First-principles data

Compound & Case & Method & Remark & Minimum He ion energy to give the threshold recoil [eV] & Minimum Ne ion energy to give the threshold recoil [eV] & Minimum Ar ion energy to give the threshold recoil [eV] & Minimum Kr ion energy to give the threshold recoil [eV] & Minimum Xe ion energy to give the threshold recoil [eV] & Minimum electron energy to give the threshold recoil [keV] \\
\hline
bare rutile SnO2(110) & recoil ejection of O from the surface, kick 25° from the outward normal at a random open azimuth to the O atom, which has 2 O-Sn bonds to the surface and is outermost, 1.29 nm² cell at 0 K & r2SCAN molecular dynamics & not checked against measurements; not converged with the k-mesh; from the kinematics of one elastic head-on hit from behind, so not a sputtering threshold & 9.98 & 6.48 & 7.83 & 11.9 & 16.5 & 44.7 \\
initially clean W(110) with 4.7 O atoms added per nm² & recoil ejection of W from the surface, kick along the outward normal to the W atom, which has 10 W-W and 2 W-O bonds to the surface and lies 1.15 Å below the highest atom, 0.85 nm² cell at 0 K & r2SCAN molecular dynamics & this method missed its lab check on differences between elements' cohesive energies; the free atom's calculated spin isn't the real one's; it probably has to squeeze past another atom; from the kinematics of one elastic head-on hit from behind, so not a sputtering threshold & 147 & 34.4 & 20.9 & 14.2 & 12.6 & 634 \\
fluorinated anatase TiO2(001), with 4.7 terminal F per nm² & recoil ejection of O from the surface, kick along the outward normal to the O atom, which has 2 O-Ti bonds to the surface and lies 0.91 Å below the highest atom, 1.28 nm² cell at 0 K & r2SCAN molecular dynamics & not checked against measurements; from the kinematics of one elastic head-on hit from behind, so not a sputtering threshold & 16.0 & 10.4 & 12.5 & 19.0 & 26.5 & 69.9 \\
initially clean Ru(0001) with 7.9 O atoms added per nm² & recoil ejection of O from the surface, kick along the outward normal to the O atom, which has 3 O-Ru bonds to the surface and is outermost, 0.76 nm² cell at 0 K & r2SCAN molecular dynamics & this method missed its lab check on differences between elements' cohesive energies; from the kinematics of one elastic head-on hit from behind, so not a sputtering threshold & 8.83 & 5.73 & 6.92 & 10.5 & 14.6 & 39.7 \\
initially bare MgO(100), then modified (O replaced by 2 F: 2.8 per nm²) & recoil ejection of F from the surface, kick along the outward normal to the F atom, which has 4 F-Mg bonds to the surface and lies 2.01 Å below the highest atom, 1.41 nm² cell at 0 K & r2SCAN molecular dynamics & not checked against measurements; it passes close to another atom; a weaker kick sends it skimming sideways, and might free it in the end; from the kinematics of one elastic head-on hit from behind, so not a sputtering threshold & 28.8 & 16.6 & 18.9 & 27.4 & 37.4 & 127 \\
H-terminated Si$_{0.5}$Ge$_{0.5}$(100)-(2×1) (one H per dimer atom) & recoil ejection of H from the surface, kick along the outward normal to the H atom, which has 1 H-Si bond to the surface and lies 0.08 Å below the highest atom, 1.22 nm² cell at 0 K & r2SCAN molecular dynamics & not checked against measurements; from the kinematics of one elastic head-on hit from behind, so not a sputtering threshold & 5.62 & 19.9 & 37.6 & 76.9 & 119 & 1.66 \\
Ge(100)-(2×1) surface with all dimers doubly occupied by Cl (one per dimer atom) & recoil ejection of Cl from the surface, kick 25° from the outward normal at a random open azimuth to the Cl atom, which has 1 Cl-Ge bond to the surface and is outermost, 1.28 nm² cell at 0 K & r2SCAN molecular dynamics & this method missed its lab check on differences between elements' cohesive energies; from the kinematics of one elastic head-on hit from behind, so not a sputtering threshold & 12.3 & 4.83 & 4.49 & 5.35 & 6.68 & 67.7 \\
initially bare Cu(111), then modified (added I: 4.6 per nm²) & recoil ejection of I from the surface, kick along the outward normal to the I atom, which has 3 I-Cu bonds to the surface and is outermost, 0.66 nm² cell at 0 K & r2SCAN molecular dynamics & this method missed its lab check on differences between elements' cohesive energies; from the kinematics of one elastic head-on hit from behind, so not a sputtering threshold & 25.9 & 6.49 & 4.22 & 3.21 & 3.07 & 154 \\